Computed values

the gas-phase reaction SiH(NMe2)3 + NH3 → Si(NH2)(NMe2)3 + H2 was studied in transition-state theory on CCSD(T)//PBE0-D3(BJ) (remark: not checked against measurements; the barrier from the reactants' complex may be much higher), where its common logarithm of the pseudo-unimolecular rate constant in s⁻¹ at 200 °C with the co-reactant at 100 Pa equals -17.6, its common logarithm of the pseudo-unimolecular rate constant in s⁻¹ at 300 °C with the co-reactant at 100 Pa equals -14.1 and its common logarithm of the pseudo-unimolecular rate constant in s⁻¹ at 400 °C with the co-reactant at 100 Pa equals -11.7.
the NO⁺ + W(CO) + 2e⁻ fragmentation channel of gas-phase W(CO)(NO) under electron impact was studied in r²SCAN-D4//ωB97X-D3(BJ) (remark: not checked against measurements; a ground state's spin is unsure), where its thermochemical threshold at 0 K equals 13.42 eV.
the elementary step AlH2(hfac)* → hfac* + AlH2* over Rh(111) (hfac: hexafluoroacetylacetonate) was studied in RPBE//rev-vdW-DF2 (remark: only an estimate, as no saddle converged), where its activation energy (Ea) relative to the adsorbed reactant state equals 1.14 eV and its saddle-point energy with respect to the gaseous reactant equals 0.36 eV.
An N atom (in C2H6N; bonded to 2 C, and to Si of the surface) of reacted SiH(NMe2)3 (split into C4H13N2Si (on Si) and C2H6N (on Si)) on bare Si(100), with buckled dimers (p(2×2)) (coverage 0.85 per nm²) was studied in PBEsol ΔSCF on r²SCAN+rVV10 geometries (remark: its lab check passed, but had no case like this; other products may be lower), where its N 1s BE (vs. E_vac of the adsorbate-free surface, one-point calibration to experiment) equals 403.44 eV.
A vacancy of O next to a vacancy of Si in α-quartz SiO2 [P3221] (net spin 1 μB at charge -1 and 0 μB at charge -2) was studied in HISS (remark: it has rearranged away from the named sites; such values missed their lab check), where its Franck–Condon relaxation energy in charge state -1 after a vertical transition from charge state -2 equals 1.43 eV, its HR factor, q = -1, starting at the q = -2 geometry equals 34, its effective phonon energy ħΩ in charge state -1, along the -1/-2 configuration coordinate equals 35 meV, its Franck–Condon relaxation energy in charge state -2 after a vertical transition from charge state -1 equals 1.47 eV, its HR factor, q = -2, starting at the q = -1 geometry equals 34 and its effective phonon energy ħΩ in charge state -2, along the -1/-2 configuration coordinate equals 37 meV.
Within DFT (r2SCAN), cleavage on the (110) plane of Ag [Fm-3m] (remark: this method missed its lab check; leaves out plastic flow and lattice trapping) is found to have a Griffith K_Ic for the least tough crack-front direction of 0.408 MPa m^0.5 and a maximum Griffith mode-I fracture toughness over crack-front directions of 0.456 MPa m^0.5.
gaseous In(allyl)Me⁺ (singlet, cation of: (allyl)(methyl)indium) was studied in ωB97X-D3(BJ), where its Hirshfeld charge on In equals 0.90 e, its allyl Hirshfeld charge equals 0.09 e and its net Hirshfeld charge on the Me ligand equals 0.02 e.
Zr(cyclo[C(CH2)CHCHCHCH]) adsorbed on Si-terminated ZrSi2(021) (axes c < a < b) was studied in r²SCAN+rVV10//rev-vdW-DF2 (remark: the same calculation in rev-vdW-DF2 missed its lab check), where its E_form (ref. Zr(s), CH4(g), H2(g)) equals 4.16 eV.
the gas-phase reaction Cu(OAc) → Cu + OAc was studied in r²SCAN-D4//PBE0-D3(BJ) (remark: not checked against measurements), where its BDE_298 equals 308.7 kJ/mol.
Within DFT-LDA, polar orthorhombic (Pca21) Hf0.5Zr0.5O2 with Sn on 18.8% of the cation sites (stress-free, one quasi-random Hf13Zr13Sn6O64 cell, single domain, axis 1 the long one and 3 along the polarization as counted from fluorite) (remark: not checked against measurements) is found to have a stiffness matrix element C44 of 88 GPa, a stiffness matrix element C55 of 79 GPa and a stiffness matrix element C66 of 126 GPa.
Within rev-vdW-DF2//r²SCAN+rVV10, tetrakis(dimethylamido)zirconium adsorbed on amorphous HfO2 with 6.7 OH per nm² (1.19 nm² cell) (remark: not checked against measurements; one patch of a glass that a learned potential made) is found to have an E_ads of the molecule (negative = bound) of -0.87 eV.
interstitial O in non-crystalline Ga-Zn oxide of metal ratio Ga:Zn = 5:1 (at a site where it rests at charge 0 as a peroxide ion, with O bonded to Ga at 1.94 Å, Ga at 2.27 Å, and O bonded to Ga at 1.92 Å, Zn at 2.25 Å, Ga at 2.32 Å, Fermi level at the conduction band minimum, against ½O2) was studied in HSE06 (relaxed in HSE06) (remark: a learned potential made the glass; not checked against measurements, and a related check on crystals missed; one site in one model), where its formation energy of the defect in the 0 charge state equals 1.39 eV, its formation energy of the defect in the -1 charge state equals -0.50 eV and its formation energy of the defect in the -2 charge state equals -2.36 eV.
[TiCl(OH)3(H2O)2] = [TiCl(OH)4(H2O)]⁻ + H⁺ in aqueous solution was studied in r²SCAN-D4/SMD//B3LYP-D4 with 12 explicit outer waters (remark: the same calculation in ωB97M-V/SMD missed its lab check; the method's mean absolute error on like measurements is 2.6 log units), where its acidity constant pK_a at 25 °C equals 3.1.
Within r²SCAN+rVV10, wurtzite-structure GaN containing 12.5 at.% beryllium and 12.5 at.% hafnium relative to total cations (zero external stress, random alloy modelled by one Ga36Be6Hf6N48 SQS) is found to have an effective coordination number of Ga of 4.0, an average bond distance of Ga to its bonded neighbors of 1.948 angstrom, an effective coordination number of Hf of 4.0, an average bond distance of Hf to its bonded neighbors of 2.034 angstrom, an effective coordination number of Be of 3.9 and an average bond distance of Be to its bonded neighbors of 1.823 angstrom.
Within RPBE//r²SCAN+rVV10, the reaction O(surface) + 2 HF(g) → 2 F(surface) + H2O(g) on initially bare monoclinic ZrO2 (-111) surface after exchanging 3.0 O nm⁻² for 2 F apiece (1.33 nm^2 surface supercell) (remark: not checked against measurements) is found to have a mean energy of reaction for building up this coverage from zero of -1.65 eV and an average ΔE of reaction over the coverage range from 1.5 per nm² to the present coverage of -1.48 eV.
an antiparallel bilayer of SnS2 on H-MoTe2 sliding from AbA BaC to AbA CbA stacking (sites lettered from the bottom, anions in capitals, strained to a common lattice) was studied in r²SCAN+rVV10 (remark: not checked against measurements), where its in-plane lattice constant equals 3.593 angstrom, its biaxial strain of the H-MoTe2 layer equals 1.6 %, its ε_biax(SnS2 layer) equals -1.71 %, its change in the electrostatic potential discontinuity, top-side minus bottom-side vacuum equals 15.5 mV, its half the magnitude of the change in 2D out-of-plane polarization on switching equals 0.069 pC/m and its interlayer binding energy Eb (AbA BaC stacking) equals 18.88 meV/Å².